α-cristobalite SiO₂(101) at a coverage of 4.9 NH₂ nm⁻², band of the antisymmetric N-H stretch of NH2 bonded to Si (4 modes per cell) at the reacting site after the step N-H* + HfCl4 → N-HfCl3* + HCl, slab model with a cell area of 1.6 nm²
functional: r²SCAN+rVV10
remark: not checked against measurements; one of several forms of this termination; the product may have lower forms
infrared intensity (per cell, field normal to the surface): 14 km/mol

H–Si(111) (one Si–H bond per surface Si), band of the Si-H stretch of SiH bonded to three Si (4 modes per cell) at the reacting site before the step Si-H* + MoO2Cl2 → Si-MoO2Cl* + HCl, slab model with a cell area of 1.2 nm²
functional: r²SCAN+rVV10
remark: not checked against measurements; this method's intensities are noisy on Si and Ge, and weak ones by twofold or more
infrared intensity (per cell, field normal to the surface): 64 km/mol